Calculated properties

At the PBEsol+DMFT level, MnHfF6 (Fm-3m) shows a largest paramagnetic-state d-shell local moment at long times of 4.914 μB and a max. instantaneous d moment of 4.923 μB. According to PBEsol+DMFT, a F atom occupying an O lattice site (4-fold site) in AgNi2IrO6 (R3) (on 1 of 24 sublattice sites) has a largest paramagnetic-state d-shell local moment at long times of 1.725 μB and a max. instantaneous d moment of 1.841 μB. According to PBEsol+DMFT, a Fe atom occupying a Mn lattice site in Mn4HfSc (F-43m) (on 1 of 16 sublattice sites) has a largest paramagnetic-state d-shell local moment at long times of 0.794 μB and a max. instantaneous d moment of 2.178 μB. According to PBEsol+DMFT, NiFe8 (I4/mmm) has a largest paramagnetic-state d-shell local moment at long times of 2.012 μB and a max. instantaneous d moment of 2.472 μB. At the PBEsol+DMFT level, a Cl atom occupying a C lattice site in vanadium aluminium carbide MAX phase (on 1 of 8 sublattice sites) shows a largest paramagnetic-state d-shell local moment at long times of 0.208 μB and a max. instantaneous d moment of 1.855 μB. According to PBEsol+DMFT, Al2Ag2Co (I4mm) has a largest paramagnetic-state d-shell local moment at long times of 0.419 μB, a max. instantaneous d moment of 1.407 μB and a mass enhancement factor of 1.580. At the PBEsol+DMFT level, Ni7HfAs2 (I4/mmm) shows a largest paramagnetic-state d-shell local moment at long times of 0.115 μB, a max. instantaneous d moment of 1.011 μB and a mass enhancement factor of 1.337. At the PBEsol+DMFT level, Ni2TiTe3 (P21/m) shows a largest paramagnetic-state d-shell local moment at long times of 0.182 μB, a max. instantaneous d moment of 1.605 μB and a mass enhancement factor of 1.369. According to PBEsol+DMFT, an Al atom occupying a Mn lattice site in Mn2PbO6 (P-31m) (on 1 of 6 sublattice sites) (remark: not the ground state) has a largest paramagnetic-state d-shell local moment at long times of 2.721 μB and a max. instantaneous d moment of 2.984 μB. According to PBEsol+DMFT, PdNi7 (Fm-3m) has a largest paramagnetic-state d-shell local moment at long times of 0.400 μB and a max. instantaneous d moment of 1.045 μB. At the PBEsol+DMFT level, a Cd atom occupying a Fe lattice site (next to 8 Fe) in D03 Fe3Ge (on 1 of 24 sublattice sites) shows a largest paramagnetic-state d-shell local moment at long times of 2.345 μB and a max. instantaneous d moment of 2.603 μB. At the PBEsol+DMFT level, the (11-20) surface plane of AlRuSrO6 (P312) (film thickness 10.0 Å) shows a largest paramagnetic-state d-shell local moment at long times of 0.834 μB and a max. instantaneous d moment of 1.794 μB.